Simulation summary

crystal	symmetry	case	method	remark	result
bare monoclinic-phase ZrO<sub>2</sub> (-111) substrate	-	surface Zr atom (bonded to 6 O, and to N of the adsorbate; 1.4 Å below the adsorbate-free surface's top heavy atom) beside intact adsorbed NF3, 0.75 nm⁻² coverage	PBEsol ΔSCF on r2SCAN+rVV10 geometries	its lab check passed, but had no case like this; its calibration, in a metal, may not carry over; at best metastable, as a reacted form is lower; less sure for a transition metal in a compound	Zr 3d5/2 BE (vs. E<sub>vac</sub> of the adsorbate-free surface, one-point calibration to experiment) 186.46 eV
bismuth cluster (n = 6) on a bare TiC(100) substrate	-	lowest in energy among the heaped or upright isomers	r2SCAN+rVV10	-	shortest intracluster Bi–Bi distance 2.98 Å; nearest-neighbour distance to surface C 2.26 Å; Q<sub>Bader</sub> of the cluster 0.86 e; net spin magnetisation of the cluster by Hirshfeld partitioning 0.0 μB; cluster adhesion energy referenced to the unrelaxed gas-phase cluster in its supported shape (positive means bound) 7.42 eV
gaseous CoCp(CO)(NCMe)	-	name: (acetonitrile)(carbonyl)(cyclopentadienyl)cobalt	ωB97M-V without VV10//ωB97X-D3(BJ)	not checked against measurements; a ground state's spin is unsure	isotropic static electronic polarizability 19.7 Å^3
beta-gallium oxide	-	In on the Ga site neighboring interstitial Ga (In<sub>Ga</sub>–Ga<sub>i</sub>), charge +3, on the Ga site with 4 O at 1.84 to 1.87 Å and the Ga site with 6 O at 1.94 to 2.07 Å, atom: Ga with 4 O at 1.75 to 1.90 Å, part of the defect	PBEsol ΔSCF on r2SCAN geometries	such values missed their lab check, which had only other elements	Ga 2p BE shift referenced to the mean over Ga sites in the pristine host 1.70 eV
elementary step RhCl3* → RhCl2* + Cl* on the I-precovered (8.2 per nm²) Si-terminated RhSi(011) surface of MnP type, axes b < a < c	-	1.58 nm² cell	optB88-vdW//rev-vdW-DF2	the same calculation in rev-vdW-DF2 missed its lab check on clean surfaces' barriers; the saddle has no imaginary mode on a rigid slab	E<sub>a</sub>,app (from the gas-phase reactant) -2.01 eV; transition-state destabilization relative to the clean surface, both energies referenced to the gas (positive = less stable) 2.43 eV
clean Pt(111) single-crystal surface	-	ordered monolayer of the alcohol C10H5F17O (R-OH → RO* + ½ H2, R = 1H,1H,2H,2H-perfluorodecyl), 2.5 × 10¹⁴ molecules/cm², 1 per cell	r2SCAN+rVV10 on rev-vdW-DF2 geometries	this kind of calculation missed its lab check; such changes were mostly too negative	coating-induced work function change 0.25 eV
4H-SiC (P63mc) with O on 2.78% of the C sites (1.3×10²¹ cm⁻³)	-	periodic array of neutral dopants, site beside 4 Si (quasi-cubic), at the undoped r2SCAN lattice, site symmetry m, no spin-orbit coupling	HSE06 on r2SCAN geometries	not checked against measurements; another form is close in energy, and other methods may prefer it	doping-induced valence band edge shift (aligned at the host cores) -0.081 eV; unfolded weight at the valence band edge E<sub>v</sub> 91 %; atom-projected weight of O at the valence band edge E<sub>V</sub> 1.0 %; E<sub>C</sub>(doped) − E<sub>C</sub>(undoped) with the host cores aligned -0.010 eV; retained spectral weight at the conduction band minimum (CBM) 93 %; percentage contribution of oxygen to the conduction band minimum (CBM) 1.1 %
surface-fluorinated monoclinic HfO<sub>2</sub>(-111) (F areal density 18.3 nm⁻²)	-	recoil ejection of O from the surface, cell 1.31 nm², 0 K, O lying 1.84 Å below the highest atom (3 O-Hf bonds to the surface) recoiling with 14.48 eV at 50° from the outward normal, azimuth random and open, single trajectory	r2SCAN molecular dynamics	-	outward normal displacement of O at t = 6.29 fs 0.53 Å; outward normal displacement of O at t = 12.75 fs 1.03 Å; outward normal displacement of O at t = 20.53 fs 1.51 Å; outward normal displacement of O at t = 30.8 fs 2.04 Å; outward normal displacement of O at t = 41.67 fs 2.52 Å; outward normal displacement of O at t = 54.49 fs 3.00 Å
H<sub>2</sub>O* dissociation into OH* and H* on Si-terminated Mo<sub>3</sub>Si(110) with 17.7 preadsorbed O atoms per nm²	-	1.35 nm² of surface per periodic cell	rev-vdW-DF2	this method missed its lab check on clean surfaces' barriers; the layer has a lower arrangement that the search missed; the barrier may be far too high, as the path may not begin at the reactant's lowest pose; the surface itself rearranges; counts from the reactant's rearranged layer; the top may be too high, as its layer is in a higher form than the reactant's; may include a further rebuilding of the surface; only an estimate, as no saddle converged	E<sub>a</sub>,app (from the gas-phase reactant) 0.86 eV; transition-state destabilization relative to the clean surface, both energies referenced to the gas (positive = less stable) 0.55 eV
reaction SiH3N(CH3)2* → SiH2N(CH3)2* + H* on Si-terminated PtSi(011) (axes b < a < c) precovered with 3.8 CH2CHCH2 per nm²	-	1.58 nm² of surface per periodic cell	RPBE//rev-vdW-DF2	the reactant is unbound in this method, so this means little	energy barrier for the surface reaction from the adsorbed initial state 1.34 eV
one gallium atom on free-standing graphene with a six-atom hole (one ring) whose 6 rim atoms each carry one fluorine atom	-	-	RPBE on r2SCAN+rVV10 geometries	the same calculation in r2SCAN+rVV10 missed its lab check	transition-state energy for penetration relative to the free atom 0.06 eV; energy at the through-sheet saddle point with respect to an adatom on the defect-free sheet 0.54 eV
a-GaZnO (Ga:Zn = 5:1)	-	Ga atom (bonded to 4 O; 3.98 Å from the defect) at interstitial H (charge -1; as a hydroxyl; nearest metals Ga at 2.3 Å, Ga at 2.5 Å, Ga at 2.6 Å, Zn at 2.7 Å and Ga at 2.9 Å)	HSE06 on r2SCAN geometries	such values missed their lab check; a learned potential made the glass; metals trap two of the electrons; the sign means little, as η is near 1	C_Q(⁷¹Ga) -14.6 MHz
gaseous C3H6	-	name: propene	binary-encounter-Bethe (BEB) theory on G0W0 levels//ωB97X-D3(BJ)	not checked against measurements	rate coefficient for ionization by electron impact (Maxwell–Boltzmann distribution, k_BT_e = 2 eV) 1.7e-16 m³/s; rate coefficient for ionization by electron impact (Maxwell–Boltzmann distribution, k_BT_e = 3 eV) 1.5e-15 m³/s; rate coefficient for ionization by electron impact (Maxwell–Boltzmann distribution, k_BT_e = 5 eV) 1e-14 m³/s; rate coefficient for ionization by electron impact (Maxwell–Boltzmann distribution, k_BT_e = 10 eV) 5.6e-14 m³/s
hydroxylated α-phase Al<sub>2</sub>O<sub>3</sub>(0001) at 15.3 bridging OH per nm²	-	reaction O-H* + AlHMe2 → O-AlMe2* + H2 (first ligand exchange), calculated in a cell of 1.37 square nanometers	r2SCAN+rVV10	not checked against measurements; other bonds change too	reaction energy after byproduct desorption, relative to the separated reactants -2.09 eV; ΔE<sub>rxn</sub> from separated reactants to products still adsorbed on the surface -2.19 eV; energy of desorption of the volatile reaction product 0.10 eV
aq. reaction forming Ta(O)(OH)<sub>2</sub>(NH<sub>2</sub>) plus Ta(O)(OH)<sub>3</sub> from NH<sub>3</sub> plus Ta(O)(OH)<sub>2</sub>(OTa(O)(OH)<sub>2</sub>)	-	un-ionized molecules at 1 M in pure water, without explicit solvation	DLPNO-CCSD(T)/CBS//B3LYP-D4 plus ωB97M-V/SMD solvation	checked against only a few measurements	free energy of reaction ΔG<sub>r</sub> (T = 25 °C) 63.7 kJ mol⁻¹
Si<sub>2</sub>H<sub>6</sub>* → SiH<sub>3</sub>SiH<sub>2</sub>* + H* on Si-terminated C54-TiSi<sub>2</sub>(111) with preadsorbed CH<sub>3</sub> at 10.3 nm⁻²	-	1.36 nm² of surface per periodic cell	RPBE//rev-vdW-DF2	the layer has a lower arrangement that the search missed; the surface itself rearranges; counts from the reactant's rearranged layer; may include a further rebuilding of the surface; the barrier may be too low, as DFT didn't follow the whole path	E<sub>a</sub>,app (from the gas-phase reactant) 2.72 eV
gas-phase ligand exchange Ir(Me-amd)(CO)2 + BH3 → IrH(CO)2 + BH2N(C(CH3)(NCH3))(CH3)	-	Me-amd: N,N'-dimethylacetamidinate	transition-state theory with Eckart tunneling on ωB97M-V//ωB97X-D3(BJ)	not checked against measurements; in ωB97M-V at 300 °C it's limited by the products' separation, so only an upper bound; overstated, as the saddle lies below the reactants; the pair may be trapped as a complex	log10 per-collision reaction probability (HPL, 200 °C) -1.9; log10 per-collision reaction probability (HPL, 300 °C) -1.3; log10 per-collision reaction probability (HPL, 400 °C) -0.9
α-cristobalite SiO<sub>2</sub>(101) slab bearing 4.9 single silanols (≡Si-OH) per square nanometer of surface	-	band of the O-H stretch of hydrogen-bonded OH bonded to Mo (one mode per cell) at the reacting site after the step O-MoOCl3* + H2O → O-MoOCl2(OH)* + HCl (earlier: MoOCl4 binds at O-H and loses Cl as HCl), cell covering 1.6 square nanometres	rev-vdW-DF2	not checked against measurements; the product may have lower forms	out-of-plane IR intensity per cell 230 km/mol
Si-C bond rupture in the SiF<sub>3</sub>-C<sub>6</sub>H<sub>5</sub> model cluster by F⁻(aq), representing a pristine or plasma-processed low-k film	-	3 additional explicit H₂O, etchant at 1 mol L⁻¹, associative reaction path	ωB97M-V/SMD//B3LYP-D4	this method missed its lab check; no saddle was found, so a constrained structure stands in for it	ΔG‡(TS1) vs. separated reactants (Si–F formation, 25 °C) 31.2 kJ mol⁻¹
wurtzite GaN	P63mc	As on N's site next to Mn on Ga's site, charge +1, spin 3/2, about Cs symmetry, nucleus: Ga with 4 N at 1.94 to 1.99 Å, 3.19 Å from the atom with the most spin, mean of 2 alike	DD-PBE0 on HSE06 geometries	-	C<sub>Q</sub>(⁶⁹Ga) 11.7 MHz; spin density integrated over the atom's Voronoi cell 0.004 electrons
the reaction N2O* → NO* + N* on Mo(110) precovered with 1.8 CH2CHCHCH2 per nm²	-	1.12 nm² cell	harmonic transition-state theory on optB88-vdW//rev-vdW-DF2	the same calculation in rev-vdW-DF2 missed its lab check on clean surfaces' barriers; the layer has a lower arrangement that the search missed; the layer rearranges into a higher form than its reference, and a lower one may exist	log₁₀ of the reaction probability per gas-surface collision at 300 °C, without blocking by the layer 0.0
Ru(0001)-p(2×2)-O (θ = 1/4, hcp sites)	-	N atom (bonded to 2 C and Hf; one of 2 alike) of intact adsorbed Hf(NEtMe)4, 0.57 nm⁻² coverage	RPBE ΔSCF on r2SCAN+rVV10 geometries	its lab check passed, but had no case like this	N 1s BE (vs. E<sub>F</sub>, one-point calibration to experiment) 397.88 eV
gaseous La(NEtMe)2	-	name: bis(ethylmethylamido)lanthanum	ωB97M-V//ωB97X-D3(BJ)	not checked against measurements	adiabatic electron affinity (AEA) 0.61 eV
interstitial hydrogen in amorphous indium hafnium oxide (In:Hf = 5:1)	-	averaged over 4 sites with the hydroxyl O coordinated by 2 In and 1 Hf, E<sub>F</sub> at the CBM, referenced to ½H<sub>2</sub>	HSE06	a learned potential made the glass; not checked against measurements	defect formation energy E^f[X^q] for q = +1 -0.71 eV